Simulation summary

At the DFT (LDA) level, a hexagonal C2MgSSc4(11-20) slab (P-6m2) (5.0 Å slab) (remark: doubtful: it includes the strain energy of another functional's geometry) shows a surface energy of 1.78 J m⁻².